DFT results

According to an independent-particle absorption spectrum (r2SCAN, shifted to HSE06's gap), orthorhombic calcium hafnate has a calculated height of the onset of absorption above the band gap of 0.13 eV, a birefringence at 589 nm of 0.016 and a refractive index at 589 nm of 1.99.

At the Boltzmann equation in r2SCAN, with Mn's mass set to 24.3 level, Mg2MnF6 (No. 136) (temperature: 300, mass of: Mn, mass: 24.3) (remark: without scattering by spins) shows a lattice thermal conductivity along b at 300 K by the Boltzmann equation in r2SCAN, with one element's mass changed of 9.91 W/(m K) and a lattice thermal conductivity along c at 300 K by the Boltzmann equation in r2SCAN, with one element's mass changed of 13.46 W/(m K).

At the r2SCAN+U level, SrSCl (No. 12) shows a volume of 31.6 Å³/atom.

At the r2SCAN+rVV10 level, the (210) surface of SiSe (Pnma) shows a surface energy of 0.15 J/m2.